Computed values

[DFT-PBEsol] trigonal Br6GeRbSb (No. 149), ε = +2% along [0001], all other strain components zero: E(ε) − E(0) = 0.439 meV/atom, uniaxial stress (tension positive) = 0.186 GPa
[DFT-PBEsol] In2TeS (Pmn21), -1% uniaxial strain along [001] (remark: doubtful: it relaxed to a cell whose proportions differ from the given one's by over 8%): E(ε) − E(0) = 0.681 meV/atom, uniaxial stress (tension positive) = -0.794 GPa
[CHGNet 0.3.0+D3(BJ) (machine-learned potential)] MgBe5S2Te4 (P3m1), -1.5% uniaxial strain along [0001]: E(ε) − E(0) = 1.106 meV/atom, uniaxial stress (tension positive) = -1.128 GPa
[DFT-r2SCAN] trigonal O9SnSr3Ti2 (No. 164), -1.2% uniaxial strain parallel to [11-20]: E(ε) − E(0) = 1.560 meV/atom, uniaxial stress (tension positive) = -3.363 GPa
[DFT-PBEsol] rhombohedral BCl2KO3Zn2 (No. 155), (0001)-plane biaxial strain: +1.5%, cell clamped out of plane: E(ε) − E(0) = 3.725 meV/atom, average in-plane stress (tensile positive) = 1.903 GPa
[MACE-MPA-0 (machine-learned potential)] gallium(III) antimonide, +6.75% shear, axes [110] and [001]: E(ε) − E(0) = 15.13 meV/atom, shear stress τ = 2.387 GPa
[DFT-r2SCAN] BaSb2Al2O7 (R32), -2.4% uniaxial strain along [11-20]: E(ε) − E(0) = 2.782 meV/atom, uniaxial stress (tension positive) = -2.078 GPa
[PET-OMAD-S (machine-learned potential)] hexagonal Ag2Au3In (No. 187), +1.5% shear, axes [11-20] and [0001]: E(ε) − E(0) = 0.332 meV/atom, shear stress τ = 0.478 GPa
[BEEF-vdW] monoclinic HfPtS8Sn2 (No. 12), +3% equibiaxial strain in (100): E(ε) − E(0) = 7.449 meV/atom, average in-plane stress (tensile positive) = 1.645 GPa
[DFT-PBEsol] monoclinic strontium metavanadate (No. 12), +1.6% equibiaxial strain in (010): E(ε) − E(0) = 2.060 meV/atom, average in-plane stress (tensile positive) = 1.435 GPa
[rVV10] 2H-tungsten telluride, -1.6% uniaxial strain parallel to [0001]: E(ε) − E(0) = 1.117 meV/atom, uniaxial stress (tension positive) = -0.874 GPa
[GAM] monoclinic Al4N3P (No. 8), +2.25% shear, axes [010] and [100]: E(ε) − E(0) = 1.815 meV/atom, shear stress τ = 2.022 GPa
[MACE-MPA-0+D3(BJ) (machine-learned potential)] rhombohedral Cd3Se7Zn4 (No. 160), -1% equibiaxial strain in (0001): E(ε) − E(0) = 1.526 meV/atom, average in-plane stress (tensile positive) = -0.984 GPa
[MACE-MPA-0 (machine-learned potential)] tetragonal Al2CuNiPt2Ti2 (No. 115), -3% uniaxial strain parallel to [001]: E(ε) − E(0) = 1.221 meV/atom, uniaxial stress (tension positive) = -1.119 GPa
[MEAM (force field)] tetragonal Co8Pd (No. 139), +2% equibiaxial strain in (001): E(ε) − E(0) = 9.992 meV/atom, average in-plane stress (tensile positive) = 6.578 GPa
[MACE-MPA-0+D3(BJ) (machine-learned potential)] beta-GaS (P63/mmc), -2.25% uniaxial strain along [0001]: E(ε) − E(0) = 1.216 meV/atom, uniaxial stress (tension positive) = -0.879 GPa